## Ni3Al3Si in R-3m
r2SCAN meta-GGA results
electronic density of states near the Fermi level (within about 0.2 eV): 0.319 states/eV per atom
isotropic shear modulus μ (Hill approximation): 88.76 GPa
Hill Young's modulus EH: 225.3 GPa
single-crystal elastic constant C11: 305.2 GPa
single-crystal elastic constant C12: 113.3 GPa
single-crystal elastic constant C13: 78.21 GPa

## HfNi6Ge6 in P6/mmm, -0.75% biaxial strain in the (0001) plane
r2SCAN+SOC results
cell volume per atom: 13.1 A^3/atom

## YGaO3 in Imma
DFT (PBEsol) results
lowest zone-center optical phonon frequency (negative if imaginary): -68.99 cm-1
mean electronic dielectric constant ε∞: 4.606
isotropically averaged refractive index n(λ → ∞): 2.146

## As2O5 in C2/c
r2SCAN meta-GGA results
mass per unit volume: 4.839 g cm⁻³
mean distance to the closest neighbouring atom: 1.758 angstrom
unit-cell parameter a: 12.10 angstrom
b-axis lattice constant: 5.393 angstrom
unit-cell edge length c: 5.166 angstrom
angle between the a and c axes of the conventional cell: 110.6 deg
measured: As2O5 (phase not stated): density 4.32 g/cm³ (described as amorphous powder)

## Mo3TiS7Te in Pm
rev-vdW-DF2 results
enthalpy of formation: -0.97 eV atom⁻¹

## MnFePtNi5 in Amm2, on the lattice of MnFeCoNi5
MACE-MPA-0 (machine-learned potential) results
B0: 281 GPa

## Y3Au in Cmcm
vdW-DF-C09 results
calculated E_gap: 0.00 eV

## C8H8N4O2 in P21/c, at 0.5 GPa
DD-RSH-CAM results
calculated Eg (direct): 7.485 eV

## CsHgInCl6 in P312
HSE06 hybrid DFT results
enthalpy of formation: -1.27 eV atom⁻¹

## Ho2CN2O2 in P-3m1
MACE-MPA-0 (machine-learned potential) results
enthalpy of formation: -2.34 eV atom⁻¹

## B19 VPt, +3.6% uniaxial strain along [100]
r2SCAN meta-GGA results
average band velocity magnitude at EF: 3.123 10⁵ m/s
axial stress under uniaxial loading (tensile positive): 11.77 GPa

## TaSiP in P4/nmm
SevenNet-l3i5 (machine-learned potential) results
enthalpy of formation: -0.70 eV atom⁻¹